{"formula": "RuOBrCl", "sg": "Imm2", "xc": "r2SCAN+rVV10 shifted to the HSE06 gap", "refractive index at long wavelengths": 3.39, "electronic permittivity": 11.5, "birefringence at long wavelengths": 2.337, "birefringence at 589 nm": 12.37, "onset of direct absorption at 1 per μm [eV]": 1.98, "calculated onset above band gap [eV]": 0.00}
{"formula": "NaEuCu2F8", "sg": "I422", "xc": "r2SCAN shifted to the HSE06 gap", "refractive index at long wavelengths": 1.54, "electronic permittivity": 2.37, "refractive index at 589 nm": 1.56, "birefringence at long wavelengths": 0.039, "birefringence at 589 nm": 0.045, "Abbe number": 32}